Simulation summary

Calculations on MoSe$_2$TaTe$_2$ (P3m1) ((0001) in-plane biaxial strain of -0.8%) with rVV10 yield a mean atomic volume of 24 Å³/atom.

Calculations on Mo$_5$Nb$_6$W (Imm2) with DFT-r2SCAN yield a mean atomic volume of 17 Å³/atom.

With DFT (LDA), we obtain for BiN$_2$SbSr$_6$ (Fm-3m) a mean atomic volume of 26 Å³/atom.

Calculations on C$_4$NbTi$_2$W (P4mm) with HISS yield a mean atomic volume of 10 Å³/atom.